At the DFT (r2SCAN) level, a calcium divacancy (VCa–VCa) in CaF2 (Fm-3m, No. 225) (remark: the host may rearrange around v_Ca–v_Ca(-2)) shows an E_b (> 0 is attractive) for (V_Ca–V_Ca)^2- from V_Ca^1- + V_Ca^1- of 0.74 eV.